fcc Cu | WC+SOC | mean density of states in a window of roughly ±0.4 eV centred on EF: 0.307 states/eV per atom
orthorhombic Pt₃NiSi₄ (space group Pmc2₁), +1.5% equibiaxial strain in (001), other strain components zero | PBE | mean density of states in a window of roughly ±0.4 eV centred on EF: 0.299 states/eV per atom | mean in-plane normal stress in the tension-positive convention: 5.231 GPa